Simulation summary

At the LAK ΔSCF on r²SCAN geometries level, a Ga atom (with a share of the trapped electrons; neighbours O at 1.87, 1.87 and 1.91 Å; nearest metal In at 2.67 Å; 1.76 Å from the defect) at an O vacancy (charge 0; the missing O was bonded to 1 In, 2 Ga and 1 Zn; nearest metals In at 1.4 Å, Ga at 1.8 Å, Zn at 2.5 Å, Ga at 2.5 Å and Ga at 3.5 Å) in amorphous In-Ga-Zn oxide (In:Ga:Zn = 1:2:1) (remark: not checked against measurements; a learned potential made the glass) shows a core-level Ga 2p binding-energy shift (relative to its element's mean in the defect-free film) of -0.45 eV.